Calculated properties

crystal & space group & case & functional & remark & result \\
\hline
BN & F-43m & primary B recoil, PKA bonded to 4 N, 184-atom supercell, T = 0 K, recoil about 3° off [-1-1-1] and 68° from the direction to a bonded neighbor, impact parameter 0.2 Å with the N atom 4.7 Å ahead, single trajectory at a PKA energy of 61.6 eV & PBEsol on r²SCAN geometries & not checked against measurements & potential energy over the perfect crystal's (at the trajectory's highest frame) 43.54 eV \\
GaSb & F-43m & recoiling Sb atom, bonded to 4 Ga, 144-atom cell at 0 K, kicked along [-0.08 -1 -0.75], 33° from pointing at a bonded neighbour, on a line that passes 0.7 Å from the Sb atom 4.3 Å ahead, one trajectory after a recoil of 17.2 eV & PBEsol on r²SCAN geometries & not checked against measurements & potential energy over the perfect crystal's (at the trajectory's highest frame) 11.37 eV \\
Si2N2O & - & primary N recoil, sinoite lattice with c < b < a, 3-fold Si-coordinated site, cell size 200 atoms, temperature 0 K, [0.24 -0.08 -1] knock-on, 35° off the vector to a bonded neighbour, Si atom 1.4 Å ahead with a lateral offset of 1.0 Å, one simulation with 20.6 eV transferred to the struck atom & r²SCAN molecular dynamics & - & potential energy over the perfect crystal's (at 26.07 fs) 14.13 eV; potential energy over the perfect crystal's (at 40.03 fs) 16.06 eV; potential energy over the perfect crystal's (at 60.18 fs) 16.96 eV; potential energy over the perfect crystal's (at 88.25 fs) 16.17 eV; potential energy over the perfect crystal's (at 130.13 fs) 14.66 eV; potential energy over the perfect crystal's (at 194.57 fs) 13.55 eV \\
InGaZnO4 (indium gallium zinc oxide) & - & primary O recoil, layered, Ga/Zn-ordered structure, axes b < a < c, bonded to 2 Ga and 2 Zn, 182-atom cell at 0 K, kicked about 3° off the line of one of its bonds, towards that neighbour, 3° from pointing at a bonded neighbour, 82° from the c axis, on a line that passes 0.1 Å from the Ga atom 1.9 Å ahead, one trajectory after a recoil of 35.7 eV & PBEsol on r²SCAN geometries & not checked against measurements; may be off, as a trajectory didn't conserve energy well & potential energy over the perfect crystal's (at the trajectory's highest frame) 28.73 eV \\
AlAs & F-43m & recoiling As atom, bonded to 4 Al, 144-atom cell at 0 K, kicked along [-0.08 -1 -0.75], 33° from pointing at a bonded neighbour, on a line that passes 0.6 Å from the As atom 4.0 Å ahead, one trajectory after a recoil of 46.9 eV & r²SCAN molecular dynamics & - & potential energy over the perfect crystal's (at 60.4 fs) 21.02 eV; potential energy over the perfect crystal's (at 88.87 fs) 27.81 eV; potential energy over the perfect crystal's (at 134.5 fs) 33.12 eV; potential energy over the perfect crystal's (at 202.69 fs) 33.35 eV; potential energy over the perfect crystal's (at 299.7 fs) 30.27 eV; potential energy over the perfect crystal's (at 451.07 fs) 27.63 eV \\
AlSb (aluminum antimonide) & F-43m & primary Sb recoil, PKA coordinated by 4 Al, 144-atom supercell, 0 K, recoil direction [0.32 -0.48 1], 26° from the direction to a bonded neighbor, impact parameter 1.2 Å with the Al atom 2.4 Å ahead, single trajectory, PKA energy 14.3 eV & HSE06 on r²SCAN geometries & not checked against measurements & potential energy over the perfect crystal's (at the trajectory's highest frame) 12.08 eV \\
MoS2 (molybdenum sulfide) & - & primary Mo recoil, 2H polytype, coordinated by 6 S, 150-atom supercell, T = 0 K, r2SCAN+rVV10 lattice parameters, recoil direction about 3° from [0001] and 48° from the direction to a bonded neighbor, impact parameter 0.2 Å with the S atom 4.7 Å ahead, single trajectory at a recoil energy of 15.7 eV & RPBE on r²SCAN geometries & not checked against measurements & potential energy over the perfect crystal's (at the trajectory's highest frame) 12.31 eV \\